{"formula": "Hf4NbC2N3", "sg": "Cm, monoclinic", "xc": "vdW-DF3-opt1", "density of states within about 0.2 eV of the Fermi energy [states/eV per atom]": 0.290}